First-principles data

Formula	Symmetry	Functional	Result
La$_{3}$TiSe$_{6}$	Cmc2$_{1}$	r²SCAN+rVV10	energy above hull (E$_{hull}$) 106 meV atom⁻¹; cohesive energy of the solid 5.39 eV atom⁻¹; volumetric mass density 5.28 g/cc
RbK3Cr2O8	P-3m1	DFT (r2SCAN)	energy separation between the two highest valence bands 0.00 eV
La$_{8}$NiAu$_{2}$	C2/m	DFT (r2SCAN)	C$_{46}$ 4.0 GPa
C10H11NO8Zn	P21	r²SCAN+rVV10	volume per atom 8.6 A^3/atom
Pt$_{2}$SnTe$_{3}$	P-3m1	r²SCAN+rVV10	volume per atom 24.6 A^3/atom
CuFeAlO$_{4}$	P4$_{1}$22	r²SCAN+U	magnetic moment per atom 0.57 μB/atom
Y$_{2}$CuSn	Amm2	DFT (r2SCAN)	C$_{11}$ 113 GPa; C$_{12}$ 56.1 GPa; C$_{13}$ 45.4 GPa; C$_{22}$ 103 GPa; C$_{23}$ 40.9 GPa; C$_{33}$ 134 GPa
CuSn$_{2}$Sb$_{3}$	Cc	r²SCAN+rVV10	Cu 3d electron count per atom (filled states) 9.8; occupied Cu 3d band center relative to the Fermi level -3.19 eV; Sn 5s electron count per atom (filled states) 1.4; occupied Sn 5s band center relative to the Fermi level -8.25 eV; Sn 5p electron count per atom (filled states) 2.4; Sb 5s electron count per atom (filled states) 1.7
Li2PbPaBr8	P-1	r²SCAN+rVV10	enthalpy of formation -1.51 eV atom⁻¹
Th$_{4}$AmO$_{10}$	I4/mmm	DFT (r2SCAN)	minimum Am–O interatomic distance 2.38 Å; minimum Th–O interatomic distance 2.41 Å
Y4Zn2S	C2/m	DFT (r2SCAN)	mean net atomic charge of Y from Bader analysis 1.38 e; mean net atomic charge of Zn from Bader analysis -1.85 e; mean net atomic charge of S from Bader analysis -1.82 e
AlAsS$_{4}$	P222	r²SCAN+rVV10	electron density-of-states effective mass 2.4 m₀; conduction-band effective DOS at 300 K 9.4e+19 cm^-3; energy separation to the next conduction band 0.19 eV; effective mass of a hole (m*$_{h}$) 2.3 m₀; hole density-of-states effective mass 2.2 m₀; N$_{v}$ at 300 K 8.1e+19 cm^-3